{"formula": "InGaZnO4 (amorphous)", "case": "O atom (neighbours In at 2.04 Å (which has 4 O), In at 2.06 Å (5 O), In at 2.24 Å (6 O); 3.23 Å from the defect) at an O vacancy (charge +1; the missing O was bonded to 3 In and 1 Zn; nearest metals Zn at 1.8 Å, In at 2.0 Å, In at 2.3 Å, In at 2.5 Å and Ga at 3.6 Å)", "xc": "r2SCAN", "remark": "not checked against measurements; a learned potential made the glass; this form is never the stable one in HSE06", "isotropic hyperfine interaction constant of the ¹⁷O nucleus [MHz]": -36.8, "principal ¹⁷O HFCC (smallest in magnitude) [MHz]": -25.1, "intermediate-magnitude principal component of the oxygen-17 hyperfine interaction [MHz]": -25.4, "largest-magnitude ¹⁷O A-tensor principal component [MHz]": -60.0}